Computed values

r2SCAN meta-GGA predicts that ordered Ge0.75Si0.25 (Pmma) has a density of 4.62 g/cm³, an energy above competing phases of 6 meV/atom and a cohesive energy of 4.07 eV/atom.